First-principles data

Ag2 La3 Sr1 Zn2 (space group Cm) | HSE06 (remark: doubtful: the cell and its end members may not have kept one structure) | enthalpy of mixing ΔH_mix from the Amm2 end members Sr₂AgZn and La₂AgZn 5.370 meV atom⁻¹